Calculated properties

SnSTe [P3m1], neutral Te-on-S antisite (site 1 of 2), 24-atom cell; PBE+D3(BJ); D(E) averaged from about 0.4 eV below to about 0.4 eV above E_F 0.378 states/eV per atom
NbWS₂Te₂ [P3m1]; PBE+D3(BJ); cell parameter a 3.393 angstrom; cell length c 12.90 angstrom
ordered MgSn₀.₅Si₀.₅N₂ [Pm]; HSE06+D3(BJ)-ATM (remark: doubtful: it includes the strain energy of another functional's geometry); energy of mixing ΔE_mix (reference states: MgSiN₂ and MgSnN₂, both in space group P3m1) -7.925 meV per atom
LaGa₂ [P6/mmm], (11-20) facet, 10.7 Å thick; GGA-PBEsol; theoretical band gap 0.00 eV [experiment: bulk LaGa2 (P6/mmm): band gap 0 eV (a metal, no gap)]
PtCoO₂ delafossite, Ga on the Co site (Ga_Co), substitution level 1/7; r²SCAN (remark: doubtful: it includes the strain energy of another functional's geometry); ΔE_sub -1.24 eV
TiTaSiGe [Pmmn]; r²SCAN; D(E) averaged from about 0.2 eV below to about 0.2 eV above E_F 0.423 states/eV per atom
In2GaAsSb2 [Pm], neutral Ga-on-As antisite (next to 4 In), 24-atom cell; GGA-PBE; theoretical gap between the highest occupied and lowest unoccupied levels 0.000 eV
AuCuSb₂ [P-3m1], (10-10) facet, 3.7 Å thick; GGA-PBEsol; D(E) averaged from about 0.2 eV below to about 0.2 eV above E_F 0.247 states/eV per atom
WGe₂ [I4/mmm]; PET-MAD-S 1.6 (machine-learned potential); formation energy from the elements 0.13 eV atom⁻¹
Cs2BrI [P4/mmm]; HSE06@PBE; theoretical E_g (direct) 4.740 eV
Ga2CS [R3m], neutral Ga vacancy (4-fold site), 28-atom cell; PW91 (remark: doubtful: the moment doesn't fit the electron count, so bands are partly filled on this k-mesh); total spin moment per cell 0.782 Bohr magnetons; maximum local spin moment 0.346 Bohr magnetons
cubic Nb₃Sn; r2SCAN+rVV10; D(E) averaged from about 0.4 eV below to about 0.4 eV above E_F 1.121 states/eV per atom
V₂W₃ [C2/m], (110) facet, 4.1 Å thick; GGA-PBEsol; D(E) averaged from about 0.2 eV below to about 0.2 eV above E_F 1.149 states/eV per atom
tetragonal LaC2 [I4/mmm], (001) surface, 6.5 Å film; LDA (remark: doubtful: it includes the strain energy of another functional's geometry); surface energy γ 1.04 J m⁻²
TiAl2 [Cmmm], (010) surface, 18.2 Å film; GGA-PBEsol; D(E) averaged from about 0.2 eV below to about 0.2 eV above E_F 0.465 states/eV per atom
ordered ZnS₀.₂₅Se₀.₅Te₀.₂₅ [P3m1], (11-20) facet, 10.0 Å thick; WC; electron affinity χ 3.69 eV
hexagonal GaTe [P63/mmc], sheet, 1 layer; PBE+D3(BJ); cleaving energy 0.31 J m⁻²
CoAl7 [P-6m2]; GGA-PBEsol; cell parameter a 2.806 angstrom; cell length c 17.78 angstrom
Au₅Ag [C2/m], (110) facet, 8.2 Å thick; MACE-MPA-0 (machine-learned potential); surface energy γ 0.92 J m⁻²
Mn₂NiPd₃Ge₃ [Amm2]; GGA-PBEsol; volumetric mass density 9.336 g/cc; mean nearest-neighbour distance 2.513 angstrom; cell parameter a 2.972 angstrom; lattice parameter b 12.17 angstrom; cell length c 6.942 angstrom; average distance from Mn to its 13 nearest neighbors 2.769 angstrom
ordered W₀.₅Mo₀.₅Se₂ [Pmma], ultrathin sheet, layer count 2; PBE+D3(BJ); ionization potential (IP) 5.00 eV
ordered In₀.₅Ga₀.₅Bi [R-3m], (11-20) facet, 8.5 Å thick; r²SCAN (remark: doubtful); D(E) averaged from about 0.2 eV below to about 0.2 eV above E_F 0.486 states/eV per atom
Ti₃SiO₈ [C222]; PW91 (remark: doubtful); directionally averaged hole effective mass (harmonic mean) 2.901 mₑ
AgGaSbCl [R3m], neutral native Ag interstitial (Agᵢ), 28-atom host supercell, chemical potentials taken from the elemental phases; GGA-PBE; ΔE_f 1.14 eV
ScNbB₂ [Pmn2₁], (100) facet, 9.5 Å thick; GGA-PBE; D(E) averaged from about 0.2 eV below to about 0.2 eV above E_F 0.586 states/eV per atom
ordered Nb₀.₅Ta₀.₅ [Cmmm], (100) facet, 4.9 Å thick; GGA-PBE; work function Φ 3.66 eV
YB₂C₂ [P4/mbm], neutral C vacancy (V_C), 40-atom host supercell, chemical potentials taken from the elemental phases; r²SCAN; ΔE_f 3.58 eV
HfSSe [P3m1], ultrathin sheet, layer count 4; PBE+D3(BJ) (remark: doubtful); electron affinity χ 5.08 eV
ordered Al₀.₅Ga₀.₅P [P-4m2]; GFN1-xTB (tight binding); cell volume per atom 21.9 Å^3/atom
Ag2GaSn [P-6m2], (11-20) surface, 4.8 Å film; r²SCAN (remark: doubtful: it includes the strain energy of another functional's geometry); surface energy γ 0.56 J m⁻²
rock-salt ScN, vanadium on the Sc site, substitution level 1/16; GGA-PBEsol; total spin moment per cell 0.344 Bohr magnetons; maximum local spin moment 0.286 Bohr magnetons
Ge₄SiC₃ [P3m1], (11-20) facet, 5.0 Å thick; PW91; work function Φ 4.50 eV